DFT results

| crystal | system | method | remark | result |
|---|---|---|---|---|
| Cl-terminated Si(001)-(2×1) under +1.5% in-plane strain | reaction H2(g) + Cl* → H* + HCl(g) (exchange with a surface group; the two bonds swap partners) at a surface Si atom, A = 2.44 nm² per surface cell | transition-state theory on r2SCAN+rVV10 | not checked against measurements | log10 of the rate in s⁻¹ per unoccupied site for gas-phase reactant at 1 Torr crossing the barrier at 400 °C -10.2; log10 of the rate in s⁻¹ per unoccupied site for gas-phase reactant at 1 Torr crossing the barrier at 600 °C -6.9; log10 of the rate in s⁻¹ per unoccupied site for gas-phase reactant at 1 Torr crossing the barrier at 800 °C -4.8; log10 of the rate in s⁻¹ per unoccupied site for gas-phase reactant at 1 Torr crossing the barrier at 1000 °C -3.3 |
| (101) surface of α-cristobalite SiO2 with 4.9 fluorine atoms per square nanometer | etch step (*O)3SiF + CF4(g) → (*O)2SiF2 + *OCF3 (CF4 breaking the Si-O back bond), simulation cell of 1.63 nm² | transition-state theory on HSE06-D3(BJ)//r2SCAN+rVV10 with a ωB97M-V cluster correction | r2SCAN+rVV10 missed its lab check on barriers | log10 of the forward rate per vacant site (s⁻¹) from the gas at a reactant partial pressure of 1 Torr and 25 °C -57.2; log10 of the forward rate per vacant site (s⁻¹) from the gas at a reactant partial pressure of 1 Torr and 250 °C -31.6; log10 of the forward rate per vacant site (s⁻¹) from the gas at a reactant partial pressure of 1 Torr and 600 °C -17.8; log10 k (k in s⁻¹, reaction from the adsorbed state, 25 °C) -49.4; log10 k (k in s⁻¹, reaction from the adsorbed state, 250 °C) -23.1 |
| adsorbate-free anatase TiO2(101) | etch step CCl4(g) → CCl3 (near the surface, with no covalent bond to it) + Cl (on 1 Ti), where the CCl3 is held as a cation (CCl4 breaking its C-Cl bond), surface area of 1.16 nm² per cell | transition-state theory on r2SCAN+rVV10 | not checked against measurements; the saddle may be that of another motion | base-10 logarithm of the forward rate per unoccupied site in s⁻¹, from the gas at 1 Torr, 25 °C -9.6; base-10 logarithm of the forward rate per unoccupied site in s⁻¹, from the gas at 1 Torr, 250 °C -4.5; base-10 logarithm of the forward rate per unoccupied site in s⁻¹, from the gas at 1 Torr, 600 °C -1.6; log10 of the surface reaction rate constant in s⁻¹ at 25 °C, from the adsorbed state -7.8; log10 of the surface reaction rate constant in s⁻¹ at 250 °C, from the adsorbed state 1.2; log10 of the surface reaction rate constant in s⁻¹ at 600 °C, from the adsorbed state 6.0 |
| H/Si(001)-(2×1) | reaction Si2H6(g) + H* → SiH3* + SiH4(g) (exchange with a surface group; the two bonds swap partners) at a surface Ge atom next to Ge, A = 2.36 nm² per surface cell | transition-state theory on rev-vdW-DF2//r2SCAN+rVV10 | not checked against measurements | log10 of the rate in s⁻¹ per unoccupied site for gas-phase reactant at 1 Torr crossing the barrier at 400 °C -10.4; log10 of the rate in s⁻¹ per unoccupied site for gas-phase reactant at 1 Torr crossing the barrier at 600 °C -7.2; log10 of the rate in s⁻¹ per unoccupied site for gas-phase reactant at 1 Torr crossing the barrier at 800 °C -5.2; log10 of the rate in s⁻¹ per unoccupied site for gas-phase reactant at 1 Torr crossing the barrier at 1000 °C -3.8; log10 of the surface reaction rate constant in s⁻¹, starting from the adsorbed state, at 400 °C -2.0; log10 of the surface reaction rate constant in s⁻¹, starting from the adsorbed state, at 600 °C 1.6 |
| clean Si0.75Ge0.25(001)-2×1, strained to the lattice of Si (−1.0%) | reaction GeH4(g) → GeH3* + H* (dissociative adsorption) at the two atoms of one dimer (bare Ge and bare Ge), 2.36 nm² cell | transition-state theory on RPBE//r2SCAN+rVV10 | r2SCAN+rVV10 missed its lab check on barriers; one random arrangement of the alloy | log10 of the rate in s⁻¹ per unoccupied site for gas-phase reactant at 1 Torr crossing the barrier at 400 °C -2.8; log10 of the rate in s⁻¹ per unoccupied site for gas-phase reactant at 1 Torr crossing the barrier at 600 °C -1.4; log10 of the rate in s⁻¹ per unoccupied site for gas-phase reactant at 1 Torr crossing the barrier at 800 °C -0.5; log10 of the rate in s⁻¹ per unoccupied site for gas-phase reactant at 1 Torr crossing the barrier at 1000 °C 0.2 |
| stepped 4H-SiC(000-1) surface with bilayer steps, H-terminated except at the reaction site | reaction AlCl3(g) → AlCl2* + Cl* (dissociative adsorption; AlCl2 goes to the Si atom and Cl to the C atom) at an atom of a step's edge and a top atom bonded to it (bare Si and bare C), A = 2.62 nm² per surface cell | transition-state theory on RPBE//r2SCAN+rVV10 | r2SCAN+rVV10 missed its lab check on barriers | log10 of the rate in s⁻¹ per unoccupied site for gas-phase reactant at 1 Torr crossing the barrier at 1100 °C 0.0; log10 of the rate in s⁻¹ per unoccupied site for gas-phase reactant at 1 Torr crossing the barrier at 1350 °C 0.4; log10 of the rate in s⁻¹ per unoccupied site for gas-phase reactant at 1 Torr crossing the barrier at 1600 °C 0.8; log10 of the surface reaction rate constant in s⁻¹, starting from the adsorbed state, at 1100 °C 4.2; log10 of the surface reaction rate constant in s⁻¹, starting from the adsorbed state, at 1350 °C 5.7; log10 of the surface reaction rate constant in s⁻¹, starting from the adsorbed state, at 1600 °C 6.8 |
| β-Si3N4(0001) with 6.0 NH2 and 6.0 NH per nm² | reaction N-H* + SiH2I2 → N-SiHI2* + H2 (first ligand exchange), 1.50 nm² cell | transition-state theory on RPBE//r2SCAN+rVV10 | r2SCAN+rVV10 missed its lab check on barriers | log10 of the gas-surface reaction rate per available site (s⁻¹) at a reactant partial pressure of 1 Torr and 100 °C -22.3; log10 of the gas-surface reaction rate per available site (s⁻¹) at a reactant partial pressure of 1 Torr and 200 °C -17.7; log10 of the gas-surface reaction rate per available site (s⁻¹) at a reactant partial pressure of 1 Torr and 300 °C -14.6; log10 of the gas-surface reaction rate per available site (s⁻¹) at a reactant partial pressure of 1 Torr and 400 °C -12.4 |
| Cl/Ge(001)-(2×1) | reaction P(SiH3)3(g) + Cl* → P(SiH3)2* + SiH3Cl(g) (exchange with a surface group; the two bonds swap partners) at a surface Ge atom, A = 2.56 nm² per surface cell | transition-state theory on RPBE//r2SCAN+rVV10 | not checked against measurements | log10 of the rate in s⁻¹ per unoccupied site for gas-phase reactant at 1 Torr crossing the barrier at 300 °C -21.4; log10 of the rate in s⁻¹ per unoccupied site for gas-phase reactant at 1 Torr crossing the barrier at 400 °C -18.4; log10 of the rate in s⁻¹ per unoccupied site for gas-phase reactant at 1 Torr crossing the barrier at 500 °C -16.1 |